α-Ca(BH4)2 in Fddd by at 0 K, the Pockels tensor => max. clamped EO coefficient r_ij 0.00 pm/V, highest ratio of constant-strain n³r to relative permittivity along the field 0.00 pm/V, clamped n³r along the optimal direction 0.0 pm/V
Ag₂HgI₄ in I-42m, No. 121 by at 0 K, r2SCAN+rVV10 => max. clamped EO coefficient r_ij 11.53 pm/V, largest product of refractive index cubed and clamped Pockels coefficient 136.1 pm/V, clamped n³r/ε in the optimal direction (ε parallel to the applied field) 16.81 pm/V
ScAl3N4 in Pmn21 by at 0 K, r2SCAN => max. clamped EO coefficient r_ij 0.83 pm/V, clamped n³r along the optimal direction 8.6 pm/V, highest ratio of constant-strain n³r to relative permittivity along the field 0.78 pm/V
LiVWO₆ in R3, No. 146 by at 0 K, r2SCAN+rVV10 => max. clamped EO coefficient r_ij 30.74 pm/V, clamped n³r along the optimal direction 392.5 pm/V, highest ratio of constant-strain n³r to relative permittivity along the field 18.59 pm/V
LiAgHgI4 in I-4 by at 0 K, r2SCAN+rVV10 => max. clamped EO coefficient r_ij 11.92 pm/V, largest product of refractive index cubed and clamped Pockels coefficient 116.0 pm/V, clamped n³r/ε in the optimal direction (ε parallel to the applied field) 14.74 pm/V
K₂TeSe₂ in Imm2, No. 44 by at 0 K, r2SCAN => max. clamped EO coefficient r_ij 83.19 pm/V, clamped n³r along the optimal direction 2513.8 pm/V, highest ratio of constant-strain n³r to relative permittivity along the field 70.49 pm/V
Ca₂PbMoO₆ in R3, No. 146 by at 0 K, r2SCAN => max. clamped EO coefficient r_ij 13.75 pm/V, clamped n³r along the optimal direction 160.1 pm/V, highest ratio of constant-strain n³r to relative permittivity along the field 7.19 pm/V
LiZnPS₄ in I-4, No. 82 by at 0 K, r2SCAN+rVV10 => max. clamped EO coefficient r_ij 3.07 pm/V, largest product of refractive index cubed and clamped Pockels coefficient 30.4 pm/V, clamped n³r/ε in the optimal direction (ε parallel to the applied field) 4.26 pm/V
NaSbP₂Se₆ in P2₁/c, No. 14 by at 0 K, the Pockels tensor => max. clamped EO coefficient r_ij 0.00 pm/V, highest ratio of constant-strain n³r to relative permittivity along the field 0.00 pm/V, clamped n³r along the optimal direction 0.0 pm/V
Rb₂PbGeBr₆ in P2₁, No. 4 by at 0 K, r2SCAN => max. clamped EO coefficient r_ij 3.25 pm/V, clamped n³r/ε in the optimal direction (ε parallel to the applied field) 1.66 pm/V, largest product of refractive index cubed and clamped Pockels coefficient 24.3 pm/V
Li3Zn4TaSe8 in P-4 by at 0 K, r2SCAN => max. clamped EO coefficient r_ij 4.90 pm/V, largest product of refractive index cubed and clamped Pockels coefficient 67.8 pm/V, highest ratio of constant-strain n³r to relative permittivity along the field 6.46 pm/V
AgGaGeSe₄ in I-4, No. 82 by at 0 K, r2SCAN => max. clamped EO coefficient r_ij 6.27 pm/V, largest product of refractive index cubed and clamped Pockels coefficient 119.1 pm/V, clamped n³r/ε in the optimal direction (ε parallel to the applied field) 12.16 pm/V
KLiZnTe₂ in I-4m2, No. 119 by at 0 K, r2SCAN => max. clamped EO coefficient r_ij 2.70 pm/V, clamped n³r along the optimal direction 37.2 pm/V, highest ratio of constant-strain n³r to relative permittivity along the field 3.37 pm/V
CsAu(IO₃)₄ in C2, No. 5 by at 0 K, r2SCAN => max. clamped EO coefficient r_ij 8.85 pm/V, clamped n³r/ε in the optimal direction (ε parallel to the applied field) 8.14 pm/V, largest product of refractive index cubed and clamped Pockels coefficient 63.2 pm/V
Bi₂AlSe₂BrCl₄ in P-1, No. 2 by at 0 K, the Pockels tensor => max. clamped EO coefficient r_ij 0.00 pm/V, clamped n³r/ε in the optimal direction (ε parallel to the applied field) 0.00 pm/V, largest product of refractive index cubed and clamped Pockels coefficient 0.00 pm/V
BiGaO₃ in Cm, No. 8 by at 0 K, r2SCAN => max. clamped EO coefficient r_ij 24.79 pm/V, largest product of refractive index cubed and clamped Pockels coefficient 290.8 pm/V, clamped n³r/ε in the optimal direction (ε parallel to the applied field) 9.53 pm/V
NaSrBiF₆ in P3, No. 143 by at 0 K, r2SCAN => max. clamped EO coefficient r_ij 30.78 pm/V, clamped n³r along the optimal direction 140.0 pm/V, highest ratio of constant-strain n³r to relative permittivity along the field 3.07 pm/V
LaZrF₇ in P2₁, No. 4 by at 0 K, r2SCAN => max. clamped EO coefficient r_ij 0.51 pm/V, clamped n³r along the optimal direction 1.7 pm/V, highest ratio of constant-strain n³r to relative permittivity along the field 0.20 pm/V
SrZnOSe in P6₃mc, No. 186 by at 0 K, r2SCAN => max. clamped EO coefficient r_ij 2.92 pm/V, clamped n³r along the optimal direction 24.5 pm/V, highest ratio of constant-strain n³r to relative permittivity along the field 2.62 pm/V
KHg(CO₃)F in P-6, No. 174 by at 0 K, r2SCAN => max. clamped EO coefficient r_ij 9.02 pm/V, clamped n³r along the optimal direction 48.5 pm/V, highest ratio of constant-strain n³r to relative permittivity along the field 3.06 pm/V
MgZnNBr in I2₁2₁2₁, No. 24 by at 0 K, r2SCAN => max. clamped EO coefficient r_ij 4.75 pm/V, clamped n³r along the optimal direction 41.1 pm/V, highest ratio of constant-strain n³r to relative permittivity along the field 2.99 pm/V
AgScS₂ in R3m, No. 160 by at 0 K, r2SCAN+rVV10 => max. clamped EO coefficient r_ij 4.61 pm/V, clamped n³r along the optimal direction 95.0 pm/V, highest ratio of constant-strain n³r to relative permittivity along the field 4.61 pm/V
Cs₂MgGeBr₆ in P6₃mc, No. 186 by at 0 K, r2SCAN+rVV10 => max. clamped EO coefficient r_ij 10.59 pm/V, largest product of refractive index cubed and clamped Pockels coefficient 72.4 pm/V, clamped n³r/ε in the optimal direction (ε parallel to the applied field) 4.96 pm/V
RbBaIrH₆ in F-43m, No. 216 by at 0 K, r2SCAN => max. clamped EO coefficient r_ij 7.22 pm/V, largest product of refractive index cubed and clamped Pockels coefficient 43.5 pm/V, clamped n³r/ε in the optimal direction (ε parallel to the applied field) 5.61 pm/V
YBiAl₂Se₆ in Pm, No. 6 by at 0 K, r2SCAN+rVV10 => max. clamped EO coefficient r_ij 5.97 pm/V, clamped n³r along the optimal direction 100.4 pm/V, highest ratio of constant-strain n³r to relative permittivity along the field 5.97 pm/V
LuYBi2O6 in R3 by at 0 K, r2SCAN => max. clamped EO coefficient r_ij 19.04 pm/V, largest product of refractive index cubed and clamped Pockels coefficient 208.7 pm/V, highest ratio of constant-strain n³r to relative permittivity along the field 8.52 pm/V
Cs2B12Br12 in R-3 by at 0 K, the Pockels tensor => max. clamped EO coefficient r_ij 0.00 pm/V, clamped n³r/ε in the optimal direction (ε parallel to the applied field) 0.00 pm/V, largest product of refractive index cubed and clamped Pockels coefficient 0.00 pm/V
CsGeIO6 in P312 by at 0 K, r2SCAN => max. clamped EO coefficient r_ij 0.70 pm/V, highest ratio of constant-strain n³r to relative permittivity along the field 0.46 pm/V, clamped n³r along the optimal direction 3.8 pm/V
NaMgAs in P6₃mc, No. 186 by at 0 K, r2SCAN+rVV10 => max. clamped EO coefficient r_ij 4.51 pm/V, clamped n³r along the optimal direction 105.0 pm/V, highest ratio of constant-strain n³r to relative permittivity along the field 5.67 pm/V
K₄TeO₅ in I4, No. 79 by at 0 K, r2SCAN => max. clamped EO coefficient r_ij 0.65 pm/V, highest ratio of constant-strain n³r to relative permittivity along the field 0.41 pm/V, clamped n³r along the optimal direction 2.8 pm/V
GaAlTe₃ in Cc, No. 9 by at 0 K, r2SCAN => max. clamped EO coefficient r_ij 8.79 pm/V, largest product of refractive index cubed and clamped Pockels coefficient 218.4 pm/V, clamped n³r/ε in the optimal direction (ε parallel to the applied field) 18.67 pm/V
RbCd(NO₂)₃ in R3, No. 146 by at 0 K, r2SCAN => max. clamped EO coefficient r_ij 3.46 pm/V, largest product of refractive index cubed and clamped Pockels coefficient 15.9 pm/V, clamped n³r/ε in the optimal direction (ε parallel to the applied field) 2.73 pm/V